Task: estimate the r2SCAN meta-GGA result for PbYBiO6 (space group P312).
Answer: ΔEf -1.74 eV atom⁻¹

Q: What does r2SCAN meta-GGA give for Li5O2Cl (space group Imm2)?
A: The ΔEf is -1.94 eV atom⁻¹.

Q: What does r2SCAN meta-GGA give for Ra5Cl2F8 (space group I4/mmm)?
A: The ΔEf is -3.87 eV atom⁻¹.

Q: What does r2SCAN meta-GGA give for tetragonal CsPb2Cl5 (space group I4/mcm)?
A: The ΔEf is -1.65 eV atom⁻¹.

Task: estimate the r2SCAN meta-GGA result for AcNiGe2 (space group I4_1/amd).
Answer: ΔEf -0.72 eV atom⁻¹

Q: What does r2SCAN meta-GGA give for ZrPd9H (space group Amm2) (no spin)?
A: The ΔEf is -0.35 eV atom⁻¹.

Task: estimate the r2SCAN meta-GGA result for Rb2Cu7Te2S4 (space group Cmm2).
Answer: ΔEf -0.49 eV atom⁻¹

Task: estimate the r2SCAN meta-GGA result for Sr2Pd2Cd (space group Immm).
Answer: ΔEf -0.61 eV atom⁻¹

Q: What does r2SCAN+rVV10 give for RaBaPt (space group F-43m)?
A: The ΔEf is -0.60 eV atom⁻¹.

Task: estimate the r2SCAN meta-GGA result for HfB2O5 (space group P21/c).
Answer: ΔEf -3.04 eV atom⁻¹

Q: What does r2SCAN meta-GGA give for NaHf4P5 (space group R-3m)?
A: The ΔEf is -1.22 eV atom⁻¹.

Task: estimate the r2SCAN meta-GGA result for KVO3 (space group Pbcm).
Answer: ΔEf -2.56 eV atom⁻¹
In the lab, it shows a formation enthalpy of -1170 kJ/mol (orthorhombic).

Q: What does r2SCAN meta-GGA give for RaPdZn (space group P-6m2)?
A: The ΔEf is -0.46 eV atom⁻¹.

Q: What does r2SCAN meta-GGA give for Y5Ni2Bi (space group I4/mcm)?
A: The ΔEf is -0.48 eV atom⁻¹.

Q: What does r2SCAN meta-GGA give for CaRh2Si2 (space group I4/mmm)?
A: The ΔEf is -1.05 eV atom⁻¹.

Task: estimate the HSE06+D3 result for Hg3SiO2F6 (space group P-3m1).
Answer: ΔEf -1.95 eV atom⁻¹

Q: What does DFT (PBE) give for Li2BaLaGe3 (space group Cmcm)?
A: The ΔEf is -0.59 eV atom⁻¹.

Q: What does DFT (PBE) give for Cs2Li2Pt3Ga4 (space group P-3m1)?
A: The ΔEf is -0.51 eV atom⁻¹.

Q: What does DFT (PBEsol) give for Mg3(BO3)2 (space group Pnnm)?
A: The ΔEf is -2.71 eV atom⁻¹.

Task: estimate the r2SCAN meta-GGA result for LuAlO3 (space group Pnma).
Answer: ΔEf -3.61 eV atom⁻¹

Q: What does r2SCAN+rVV10 give for Li3(TeO3)(OH) (space group P2_1/m)?
A: The ΔEf is -1.76 eV atom⁻¹.

Q: What does r2SCAN meta-GGA give for Ba2CuO2Br (space group R-3m)?
A: The ΔEf is -2.27 eV atom⁻¹.

Task: estimate the r2SCAN meta-GGA result for EuNiSb (space group P63/mmc).
Answer: ΔEf -0.78 eV atom⁻¹

Q: What does r2SCAN meta-GGA give for MgMnAu5Zn3 (space group R3m)?
A: The ΔEf is -0.32 eV atom⁻¹.

Task: estimate the HSE06 hybrid DFT result for Tl2Ge2SiO5 (space group C2).
Answer: ΔEf -1.52 eV atom⁻¹

Task: estimate the r2SCAN meta-GGA result for CuPt7O16 (space group P-1).
Answer: ΔEf -0.61 eV atom⁻¹

Task: estimate the r2SCAN meta-GGA result for chalcopyrite BeCN2.
Answer: ΔEf -0.47 eV atom⁻¹

Q: What does r2SCAN meta-GGA give for Rh3SbTe3 (space group Cm)?
A: The ΔEf is -0.42 eV atom⁻¹.

Task: estimate the r2SCAN meta-GGA result for CsKWO4 (space group C2/m).
Answer: ΔEf -2.36 eV atom⁻¹

Q: What does r2SCAN meta-GGA give for MgHgBi (space group Pnma)?
A: The ΔEf is -0.08 eV atom⁻¹.

Task: estimate the r2SCAN+rVV10 result for Ga2MoO6 (space group P-31m).
Answer: ΔEf -2.06 eV atom⁻¹

Q: What does r2SCAN meta-GGA give for BaCuSb (space group P4/nmm)?
A: The ΔEf is -0.73 eV atom⁻¹.